{"formula": "Al2 Ba1 O6 Zr1", "sg": "P3̄m1", "xc": "GGA-PBEsol", "enthalpy of formation [eV/atom]": -2.90}
{"formula": "Ge2SSe2Te", "sg": "P3m1", "xc": "r²SCAN+rVV10", "remark": "without LO-TO splitting", "top zone-centre optical mode [cm⁻¹]": 349}
{"formula": "La1 Mo1 N3", "sg": "Ama2", "case": "on the lattice of YMoN3", "xc": "HSE", "nearest-neighbor distance averaged over all atoms [angstrom]": 1.930, "average distance from the La site to its 6 nearest neighbors [angstrom]": 2.422}
{"formula": "Re1 S3 Te1 V1", "sg": "P3m1", "xc": "HSE06+D3(BJ)", "remark": "doubtful: a missing or small moment may come from starting with too little spin, or none; without LO-TO splitting", "top zone-centre optical mode [cm⁻¹]": 468}
{"formula": "Au1 H1 S1", "sg": "P1̄", "xc": "HISS", "calculated VBM–CBM gap [eV]": 1.47}
{"formula": "Ir1 Mn1", "sg": "Pmma", "xc": "GGA-PBEsol", "remark": "not the ground state; doubtful; without LO-TO splitting", "top zone-centre optical mode [cm⁻¹]": 280}
{"formula": "Zr2NiGe", "sg": "P21/m", "xc": "GGA-PBEsol", "density of states within about 0.2 eV of the Fermi energy [states/eV per atom]": 0.962}
{"formula": "CdGaF6", "sg": "R-3", "xc": "HSE", "calculated VBM–CBM gap [eV]": 0.00}